Q: What does PBEsol give for Si: the Si(001) surface with 1 N, 2 O and 2 H added, structure 1d4a07?
A: The total energy change from the initial state is -3.62 eV.